1. amorphous InGaZnO4 of low density (5.24 g/cm³), Ga atom (bonded to 4 O at 1.81 to 1.89 Å) (the 3rd highest in coupling of 3 such), defect-free, quenched sample 1: r2SCAN with semicore states (remark: such values missed their lab check; a learned potential made the glass) ⁷¹Ga quadrupolar coupling constant C_Q -16.2 MHz